| Formula | Symmetry | System | Functional | Remark | Computed band gap [eV] |
|---|---|---|---|---|---|
| FeWO4Cl | P4/nmm | sheet, 1 layer thick | HISS | not the ground state | 4.11 |
| Ag2Ga2SSe3(100) surface | C2 | 5.4 Å thick layer | rev-vdW-DF2 | - | 1.43 |
| Ir3Zn7 | C2/m | - | DFT-HSE06 | - | 0.00 |
| Ru2CoAl3(100) surface | P4/nmm | 4.1 Å thick layer | DFT-r2SCAN | - | 0.00 |
| Zr6N5 | C2/m | (110) surface, 4.6 Å film | DFT-HSE06 | - | 0.00 |
| Zr2V3Pt | P63/mmc | (10-10) surface, 13.2 Å film | DFT-HSE06 | - | 0.00 |
| FrNa2AsS4 | I-42m | (100) surface, 14.4 Å film | r2SCAN+D3(BJ) | - | 2.31 |
| MgCdTe2(110) surface | Pmc21 | 7.9 Å thick layer | HSE12s | - | 2.79 |